Computed values

Within PET-OMat-S+D3(BJ) (machine-learned potential), GaBNP (P-6m2) (+0.5% equibiaxial strain in (0001)) is found to have a min. optical phonon freq. at Γ (imag. as negative) of -58.47 cm^-1. GaCuSTe (R3m) (-1% [0001] uniaxial strain) was studied in PET-MAD-S 1.6 (machine-learned potential), where its min. optical phonon freq. at Γ (imag. as negative) equals 52.68 cm^-1.